DFT results

formula & system & method & remark & ΔE_seg (reference: same defect in bulk TiSi₂, negative = segregation favored) [eV] \\
\hline
migration of N interstitials along the (101) twin boundary in TiSi₂ with the C54 structure & with a the shortest axis and c the longest & RPBE & not checked against measurements & -0.39 \\